Simulation summary

- HfTaNb (space group P3m1): PET-OMat-S (machine-learned potential) lowest Γ-point phonon frequency excluding acoustic modes (imaginary reported as negative) 95.97 1/cm
- TaNbAl (space group I4mm): PET-OMat-S (machine-learned potential) lowest Γ-point phonon frequency excluding acoustic modes (imaginary reported as negative) 175.7 1/cm
- PbSe2 (lead diselenide) (space group I4/mcm), +1.5% uniaxial strain along [100]: PBEsol lowest Γ-point phonon frequency excluding acoustic modes (imaginary reported as negative) -47.38 1/cm
- Mn3FeAl4 (space group P4/mmm), +3% biaxial strain in the (110) plane: SevenNet-0 (machine-learned potential) lowest Γ-point phonon frequency excluding acoustic modes (imaginary reported as negative) 93.66 1/cm